According to the Bethe-Salpeter equation (on r²SCAN's bands), monoclinic Sb(SeO₃)F in P2₁/m, No. 11 has a total oscillator strength density of the lowest-lying bright exciton of 1.65 per nm³, an exciton singlet–triplet splitting of 702.3 meV, an oscillator strength of the first bright exciton along its strongest polarization direction of 4.9 per nm³, a BSE binding energy of the lowest singlet exciton of 0.758 eV and a splitting between the lowest singlet and the lowest bright exciton of 0.000 meV. According to the Bethe-Salpeter equation (on r²SCAN's bands), monoclinic Li₃NH(NH₂) in Pm, No. 6 has a total oscillator strength density of the lowest-lying bright exciton of 0.32 per nm³, an exciton singlet–triplet splitting of 145.1 meV, a BSE binding energy of the lowest singlet exciton of 0.673 eV and a splitting between the lowest singlet and the lowest bright exciton of 0.000 meV. According to the Bethe-Salpeter equation (on r²SCAN's bands), triclinic NaPdPCl₆ in P1̄, No. 2 has a total oscillator strength density of the lowest-lying bright exciton of 0.13 per nm³, an exciton singlet–triplet splitting of 492.4 meV, an oscillator strength of the first bright exciton along its strongest polarization direction of 0.4 per nm³, a BSE binding energy of the lowest singlet exciton of 1.985 eV, a splitting between the lowest singlet and the lowest bright exciton of 1413 meV and a splitting between the lowest singlet and the first non-dark singlet of 365 meV. According to the Bethe-Salpeter equation (on r²SCAN's bands), KAgCrO4 in P63 has a total oscillator strength density of the lowest-lying bright exciton of 0.38 per nm³, an exciton singlet–triplet splitting of 268.5 meV, an oscillator strength of the first bright exciton along its strongest polarization direction of 0.6 per nm³, a BSE binding energy of the lowest singlet exciton of 1.512 eV and a splitting between the lowest singlet and the lowest bright exciton of 1 meV. At the the Bethe-Salpeter equation (on r²SCAN's bands) level, Rh3SBr7 in P3m1 shows a total oscillator strength density of the lowest-lying bright exciton of 0.07 per nm³, an exciton singlet–triplet splitting of 277.2 meV, an oscillator strength of the first bright exciton along its strongest polarization direction of 0.1 per nm³, a BSE binding energy of the lowest singlet exciton of 0.432 eV, a splitting between the lowest singlet and the lowest bright exciton of 352 meV and a splitting between the lowest singlet and the first non-dark singlet of 247 meV. At the the Bethe-Salpeter equation (on r²SCAN's bands) level, SbOF3 in P42/mnm shows a total oscillator strength density of the lowest-lying bright exciton of 0.21 per nm³, an exciton singlet–triplet splitting of 339.3 meV, an oscillator strength of the first bright exciton along its strongest polarization direction of 0.3 per nm³, a BSE binding energy of the lowest singlet exciton of 1.476 eV and a splitting between the lowest singlet and the lowest bright exciton of 0.000 meV. At the the Bethe-Salpeter equation (on r²SCAN's bands) level, tetragonal ammonium tetrafluorogallate (NH₄GaF₄) in I4/mcm, No. 140 shows a total oscillator strength density of the lowest-lying bright exciton of 3.38 per nm³, an exciton singlet–triplet splitting of 229.9 meV, an oscillator strength of the first bright exciton along its strongest polarization direction of 5.1 per nm³, a BSE binding energy of the lowest singlet exciton of 1.544 eV and a splitting between the lowest singlet and the lowest bright exciton of 398 meV. At the the Bethe-Salpeter equation (on r²SCAN's bands) level, monoclinic KVO₂F₂ in P2₁/m, No. 11 shows a total oscillator strength density of the lowest-lying bright exciton of 2.90 per nm³, an exciton singlet–triplet splitting of 120.1 meV, an oscillator strength of the first bright exciton along its strongest polarization direction of 8.7 per nm³, a BSE binding energy of the lowest singlet exciton of 1.878 eV and a splitting between the lowest singlet and the lowest bright exciton of 0.000 meV. At the the Bethe-Salpeter equation (on r²SCAN's bands) level, monoclinic Lu(SeO₃)F in P2₁/c, No. 14 shows a total oscillator strength density of the lowest-lying bright exciton of 1.59 per nm³, an exciton singlet–triplet splitting of 923.4 meV, an oscillator strength of the first bright exciton along its strongest polarization direction of 4.8 per nm³, a BSE binding energy of the lowest singlet exciton of 1.162 eV, a splitting between the lowest singlet and the lowest bright exciton of 0.000 meV and a splitting between the lowest singlet and the first non-dark singlet of 0.000 meV. According to the Bethe-Salpeter equation (on r²SCAN's bands), triclinic Na₇Al₃O₈ in P1̄, No. 2 has a total oscillator strength density of the lowest-lying bright exciton of 0.14 per nm³, an exciton singlet–triplet splitting of 158.8 meV, an oscillator strength of the first bright exciton along its strongest polarization direction of 0.4 per nm³, a BSE binding energy of the lowest singlet exciton of 0.934 eV, a splitting between the lowest singlet and the lowest bright exciton of 22 meV and a splitting between the lowest singlet and the first non-dark singlet of 22 meV. At the the Bethe-Salpeter equation (on r²SCAN's bands) level, triclinic HgC₄F₆ in P1̄, No. 2 shows a total oscillator strength density of the lowest-lying bright exciton of 2.77 per nm³, an exciton singlet–triplet splitting of 1411.8 meV, a BSE binding energy of the lowest singlet exciton of 2.106 eV and a splitting between the lowest singlet and the lowest bright exciton of 615 meV. According to the Bethe-Salpeter equation (on r²SCAN's bands), hexagonal ordered K₀.₂Na₀.₈Cl in P6₃/mmc, No. 194 has a total oscillator strength density of the lowest-lying bright exciton of 3.96 per nm³, an exciton singlet–triplet splitting of 103.6 meV, an oscillator strength of the first bright exciton along its strongest polarization direction of 5.9 per nm³, a BSE binding energy of the lowest singlet exciton of 0.964 eV, a splitting between the lowest singlet and the lowest bright exciton of 27 meV and a splitting between the lowest singlet and the first non-dark singlet of 27 meV. At the the Bethe-Salpeter equation (on r²SCAN's bands) level, triclinic Ca(HSeO₃)₂·H₂O in P1̄, No. 2 shows a total oscillator strength density of the lowest-lying bright exciton of 0.40 per nm³, an exciton singlet–triplet splitting of 989.2 meV, an oscillator strength of the first bright exciton along its strongest polarization direction of 1.2 per nm³, a BSE binding energy of the lowest singlet exciton of 1.513 eV, a splitting between the lowest singlet and the lowest bright exciton of 25 meV and a splitting between the lowest singlet and the first non-dark singlet of 25 meV. At the the Bethe-Salpeter equation (on r²SCAN's bands) level, trigonal Lu₃SCl₇ in P3m1, No. 156 shows a total oscillator strength density of the lowest-lying bright exciton of 0.67 per nm³, an exciton singlet–triplet splitting of 173.0 meV, an oscillator strength of the first bright exciton along its strongest polarization direction of 1.0 per nm³, a BSE binding energy of the lowest singlet exciton of 1.328 eV and a splitting between the lowest singlet and the lowest bright exciton of 474 meV.